DFT results

F-modified m-HfO2(001) with 7.6 nm⁻² bridge-bonded F, after 2:1 F-for-O substitution of 2.8 O nm⁻², 1.05 nm² slab cell / r²SCAN+rVV10 (remark: a rebuilt layer, which a real surface needn't reach; from a provisional projection; the starting surface has a lower form) / ⟨ICOHP⟩ of F–Hf bonds, added F bound to 1 Hf: -7.39 eV / mean F-Hf bond order (ICOBI) for added F bonded to 1 Hf: 0.88